[DD-PBE0 on HSE06 geometries] rutile GeO2 [P42/mnm], Ag on Ge's site, charge -1, spin 1, about D2h symmetry, nucleus: Ge with 6 O at 1.82 to 1.93 Å, 2.91 Å from the atom with the most spin, mean of 2 alike: quadrupole coupling eQVzz/h of ⁷³Ge = -29.9 MHz, net spin on the atom (in its Voronoi cell) = -0.002 electrons
[DD-PBE0 on HSE06 geometries] baddeleyite (zirconia), complex formed by germanium incorporated on the zirconium sublattice and gallium incorporated on the zirconium sublattice, charge 0, spin 1/2, about C1 symmetry, nucleus: Ge with 6 O at 1.87 to 2.00 Å, part of the defect, 1.88 Å from the atom with the most spin (remark: a lower, rearranged state exists): quadrupole coupling eQVzz/h of ⁷³Ge = -11.5 MHz, net spin on the atom (in its Voronoi cell) = -0.008 electrons